Calculated properties

With r2SCAN with HSE06 band edges, we obtain for MoSi2 on top of AlP(110) (remark: this method failed a lab check: a barrier's change between two contacts on one III–V crystal; this method failed a lab check: a barrier's change between two nitrides or other such compounds on Si or Ge) an electron barrier of 0.744 eV and a hole barrier of 1.51 eV. Calculations on monoclinic La2SiO5(010) covered by cubic ScN(100) with r2SCAN+rVV10 yield a work of separation of 0.875 J/m², a shortest distance across of 2.09 Å and an interface dipole of 0.291 eV. Calculations on Hf4Os3Zn in No. 123 with r2SCAN meta-GGA yield an energy of formation of -0.6 eV/atom. With r2SCAN+rVV10 with HSE06 band edges, we obtain for tetragonal ScVO4(101) covered by cubic Rb2O(110) a valence offset (film less substrate) of 2.60 eV and a conduction offset (film less substrate) of 1.21 eV. Calculations on cubic PbTe(110) covered by cubic KBr(110), lattice match 3 with r2SCAN+rVV10 with HSE06 band edges yield a valence offset (film less substrate) of -2.72 eV and a conduction offset (film less substrate) of 2.41 eV. Calculations on tetragonal PtS(101) covered by rhombohedral CdCl2(0001) with r2SCAN+rVV10 with HSE06 band edges yield a valence offset (film less substrate) of -2.77 eV and a conduction offset (film less substrate) of 0.524 eV. With r2SCAN+rVV10 with HSE06 band edges, we obtain for orthorhombic Pb2OClF(010) covered by rhombohedral NaYS2(10-14) a valence offset (film less substrate) of 1.11 eV and a conduction offset (film less substrate) of 0.959 eV. With r2SCAN+rVV10, we obtain for orthorhombic GeAsSe(001) covered by orthorhombic ZnSiN2(010), lattice match 2 a work of separation of 0.662 J/m², a shortest distance across of 2.55 Å and an interface dipole of 1.01 eV.